r2SCAN+rVV10 run on C₁₂H₁₄CoLiN₁₀O₂ [C2/c] finished: average volume per atom = 11.2 A^3/atom
r2SCAN meta-GGA run on Sr₃Bi₉Ta₇SiO₃₆ [P1] finished: distance to the convex hull = 32 meV/atom, energy of cohesion = 5.83 eV/atom, theoretical density = 8.81 g/cm3, formation energy with SOC = -2.387 eV/atom
r2SCAN+rVV10 run on La₆OsPt₂Cl₃ [C2/m] finished: average volume per atom = 28.4 A^3/atom
r2SCAN+rVV10 shifted to the HSE06 gap run on C₁₀H₂₄Cl₂GeP₂ [C2/c] finished: long-wavelength refractive index = 1.79, high-frequency dielectric constant ε∞ = 3.21, index of refraction at 589 nm = 1.83, birefringence in the long-wavelength limit = 0.062, birefringence at a wavelength of 589 nm = 0.071, Abbe value = 30
r2SCAN+rVV10 run on C₁₄H₈N₄S₆ [P-1] finished: electron mass parallel to the a-axis = 1.7 m0, effective electron mass at 4° to the b* axis = 14 m0
r2SCAN+U+rVV10 run on PbCu₂MnCl₈ [P-1] finished: average volume per atom = 23.9 A^3/atom
r2SCAN meta-GGA run on TiNb₃Sn₂B₂ [P3m1] finished: calculated E_gap with SO coupling = 0.00 eV
HSE06 hybrid DFT run on KCuPuBr₅ [C2/c] finished: calculated minimum vertical gap between the valence and conduction bands = 2.71 eV
r2SCAN meta-GGA run on La₆Zn₂Al [Immm] finished: mean Bader basin volume V_Bader of La = 30.9 Å³, mean Bader basin volume V_Bader of Zn = 27.5 Å³, mean Bader basin volume V_Bader of Al = 38.4 Å³
r2SCAN shifted to the HSE06 gap run on RbNTeO₃F₄ [P-1] finished: refractive index at 589 nm for light polarized at 43° to b = 1.58, refractive index at 589 nm at 10° to the c axis = 1.60, 589 nm refractive index along an indicatrix axis inclined at 11° to a = 1.70
r2SCAN meta-GGA run on Y₈Se [P-62m] finished: PDOS(EF) of yttrium 4d orbitals per eV per atom of Y = 0.76, PDOS(EF) of selenium 4p orbitals per eV per atom of Se = 0.048
r2SCAN+U shifted to the HSE06 gap run on Ca₂UMoO₆ [R3] finished: long-wavelength refractive index = 2.18, high-frequency dielectric constant ε∞ = 4.76, index of refraction at 589 nm = 2.33, birefringence in the long-wavelength limit = 0.006, birefringence at a wavelength of 589 nm = 0.004, optical absorption edge at 1 μm⁻¹ (direct transitions only) = 2.68 eV
r2SCAN meta-GGA run on Ca₂RuPt₃Ge₄ [P-4m2] finished: average volume per atom = 18.4 A^3/atom
r2SCAN meta-GGA run on Co₂ZnSi [Fm-3m] finished: mean Bader basin volume V_Bader of Co = 11.1 Å³, mean Bader basin volume V_Bader of Zn = 9.6 Å³, mean Bader basin volume V_Bader of Si = 11.4 Å³
r2SCAN meta-GGA run on Co₄RuGa₅ [P4/mmm] finished: relative change in magnetic moment per unit volumetric strain, (dM/M)/(dV/V) = 4.19, B = 177 GPa
HSE06 hybrid DFT run on Y2Cu2GeSi [P-6m2] finished: calculated electronic band gap = 0.00 eV